Crystal, Symmetry, System, Method, Remark, a_iso(¹⁷O) [MHz], Electron–nuclear dipolar coupling constant T for ¹⁷O (A∥ = A_iso + 2T) [MHz], C_Q(¹⁷O) [MHz], Electric field gradient asymmetry parameter, Integrated spin magnetization in the atom's Voronoi volume [electrons], s-orbital spin population in the atom's PAW sphere [electrons]
polar orthorhombic HfO2, Pca2_1, "O_i–Si_Hf pair, charge +1, spin 1/2, about C1 symmetry, nucleus: O with 4 Hf at 2.10 to 2.27 Å, 3.47 Å from the atom with the most spin", HSE06 hybrid DFT, the electron may be partly the host's own, -8.24, -4.97, -1.38, 0.53, 0.027, 0.001